Simulation summary

r²SCAN shifted to the HSE06 gap predicts that Na2SrHgF8 (P2/m) has a refractive index at 589 nm (along b) of 1.63, a refractive index at 589 nm (at 35° from a) of 1.47 and a refractive index at 589 nm (at 40° from c) of 2.25.
r²SCAN shifted to the HSE06 gap gives Pb3(SeO3)2I2 (C2/c) a refractive index at 589 nm (at 38° from a) of 2.19, a refractive index at 589 nm (along b) of 2.35 and a refractive index at 589 nm (at 41° from c) of 2.44.
r²SCAN shifted to the HSE06 gap gives RbZnP3O9 (R32) a refractive index at 589 nm (across c) of 1.53 and a refractive index at 589 nm (along c) of 1.51.
r²SCAN shifted to the HSE06 gap gives Li2BaGeS4 (I-42m) a refractive index at 589 nm (across c) of 2.21 and a refractive index at 589 nm (along c) of 2.20.
r²SCAN shifted to the HSE06 gap gives Li7US6 (R3) a refractive index at 589 nm (across c) of 2.21 and a refractive index at 589 nm (along c) of 2.26.
r²SCAN shifted to the HSE06 gap predicts that CaZr2F10 (C2/c) has a refractive index at 589 nm (perpendicular to the bc plane) of 1.50, a refractive index at 589 nm (along c) of 1.51 and a refractive index at 589 nm (along b) of 1.52.
r²SCAN+rVV10 shifted to the HSE06 gap predicts that Rb2CaH2Cl2 (I4/mmm) has a refractive index at 589 nm (across c) of 1.65 and a refractive index at 589 nm (along c) of 1.67.
r²SCAN+rVV10 shifted to the HSE06 gap gives Rb3AsBr6 (P2_1/c) a refractive index at 589 nm (nearly perpendicular to the bc plane) of 2.02, a refractive index at 589 nm (at 3° from c) of 2.02 and a refractive index at 589 nm (along b) of 2.04.
r²SCAN shifted to the HSE06 gap predicts that RaCdF4 (Cmc2_1) has a refractive index at 589 nm (along a) of 1.56, a refractive index at 589 nm (along b) of 1.55 and a refractive index at 589 nm (along c) of 1.55.
r²SCAN shifted to the HSE06 gap gives LiLaSiO4 (P21/c) a refractive index at 589 nm (along b) of 1.72, a refractive index at 589 nm (along c) of 1.74 and a refractive index at 589 nm (perpendicular to the bc plane) of 1.76. Measurements on LiLaSiO4 (hexagonal, nepheline type) find a refractive index of 1.87 (at 589 nm, in the basal plane) and a refractive index of 1.843 (at 589 nm, along c).
r²SCAN+U shifted to the HSE06 gap predicts that alpha-FeSO4 has a refractive index at 589 nm (along a) of 1.72, a refractive index at 589 nm (along b) of 1.74 and a refractive index at 589 nm (along c) of 1.74.
r²SCAN shifted to the HSE06 gap with spin–orbit coupling gives K4BiSc3O8 (R-3m) a refractive index at 589 nm (across c) of 2.11 and a refractive index at 589 nm (along c) of 1.97.
r²SCAN shifted to the HSE06 gap predicts that RhSF (P2_1/c) has a refractive index at 589 nm (at 4° from a) of 3.62, a refractive index at 589 nm (along b) of 4.30 and a refractive index at 589 nm (nearly perpendicular to the ab plane) of 4.59.
r²SCAN+U+rVV10 shifted to the HSE06 gap gives CsVCl3 (P6_3/mmc) a refractive index at 589 nm (across c) of 1.77 and a refractive index at 589 nm (along c) of 1.83.
r²SCAN shifted to the HSE06 gap gives RbNdO2 (R-3m) a refractive index at 589 nm (across c) of 1.92 and a refractive index at 589 nm (along c) of 1.83.
r²SCAN+rVV10 shifted to the HSE06 gap predicts that C8H5F3O2 (P2_1/c) has a refractive index at 589 nm (at 28° from a) of 1.65, a refractive index at 589 nm (along b) of 1.69 and a refractive index at 589 nm (at 47° from c) of 1.90.